Simulation summary

La3S4 (Cmmm); PET-MAD-S 1.6 (machine-learned potential); E_form -2.44 eV per atom; vs experiment: La3S4 (I-43d): formation enthalpy = -401 kcal/mol, or -2.48 eV/atom (298 K)
Cd5Hg3S8 (P3m1), P3m1 order with 12% unlike pairs; DFT (PBEsol); E_form -0.48 eV per atom
SrLaLiSTe2 (Cmcm); hybrid DFT (HSE06) (remark: doubtful: it includes the strain energy of another functional's geometry); E_form -1.82 eV per atom
In2Ga3N3Sb2 (R3m); PET-OMAD-S (machine-learned potential); E_form -0.08 eV per atom
AuIn4 (I41/a); DFT (PBEsol); E_form -0.11 eV per atom
Ag2MgSnSe2Te2 (C2); DFT (LDA) (remark: doubtful: it includes the strain energy of another functional's geometry); E_form -0.31 eV per atom
WAsBi (I4/mmm); r²SCAN+rVV10; E_form 0.17 eV per atom
NbZrPt2S8 (C2/m); hybrid DFT (HSE06) (remark: doubtful: it includes the strain energy of another functional's geometry); E_form -0.91 eV per atom
Al6Te2S (C2/m); PET-OMat-S (machine-learned potential); E_form -0.03 eV per atom
NbWSe5 (P21/m); rev-vdW-DF2; E_form -0.57 eV per atom
Zr2MnCu (Immm); DFT (r2SCAN); E_form -0.01 eV per atom
NiGe (C2/m); SCAN+rVV10; E_form -0.24 eV per atom
Fe2Co4AlGa (P4/nmm); SevenNet-l3i5 (machine-learned potential); E_form -0.34 eV per atom
InAl3As2P2 (P3m1); rMS-RPBEl; E_form -0.47 eV per atom
TiTe3 (P4/mmm); DFT (PBEsol); E_form -0.03 eV per atom
CoPd (Pm-3m); AM05 (remark: doubtful: it includes the strain energy of another functional's geometry); E_form 0.21 eV per atom